Simulation summary

Formula  Symmetry  Theory  Absorption of a small sphere in water (400 to 700 nm) [μm²/μm³]  Absorption of a small sphere in water (700 to 1350 nm) [μm²/μm³]
Cu4 Ge2 Hf3  P-62m  r²SCAN  12  5.0
BaZnAl3  I4mm  r²SCAN  12  5.7
Pd3 Se2  C2/c  r²SCAN  21  5.5
Hf3ZrIr12  P4/mmm  r²SCAN  10  5.1
S2 Sc4 Sn1  Cmcm  r²SCAN  21  8.0
Ni4AgZn5  P4/mmm  r²SCAN  25  4.8
Yb2In3Ga  P3m1  r²SCAN  9.8  3.6
CaAg3In2  Cmcm  r²SCAN  19  3.8
Cu1 Mg2 Ni1  P4/mmm  r²SCAN  17  3.9
Ga1 Mg5 Pt4  P4/mmm  r²SCAN  18  2.5
Ca2 Cu3 Si2  C2/m  r²SCAN  20  6.5
LiRhCu6  P-6m2  r²SCAN  16  4.6
Ca1 Ga2 In2  I4/mmm  r²SCAN  9.6  4.1
ScRuIrIn  Pmmm  r²SCAN  12  7.6
N6 Nb1 Zr5  C2/m  r²SCAN  55  1.3
Au11 Sr3  Immm  r²SCAN  28  4.2